Calculated properties

Within DFT-r2SCAN, KBiIn2I5Cl [P1] (remark: doubtful) is found to have a mean electron effective mass of 1.36 m_e.
Ba4H4AtCl3 [I4mm] was studied in SCAN+rVV10, where its mean electron effective mass equals 0.54 m_e.
Within r2SCAN+SOC, K4NaLi3S2Se2 [Fmm2] is found to have a mean electron effective mass of 0.32 m_e.
Within DFT-r2SCAN, Cu2CdGeSe2S2 [P1] is found to have a mean electron effective mass of 0.09 m_e.